DFT results

Task: estimate the r²SCAN+rVV10 with HSE06 band edges result for P-3m1 Er2O2Se(0001) on P63/mmc MoSe2(0001) (remark: 4f levels left out).
Answer: valence offset (film less substrate) 0.63 eV and conduction offset (film less substrate) 2.20 eV

Task: estimate the r²SCAN+rVV10 with HSE06 band edges result for P43212 ZnP2(001) on R-3c Fe2O3(10-11).
Answer: valence offset (film less substrate) 1.74 eV and conduction offset (film less substrate) 0.42 eV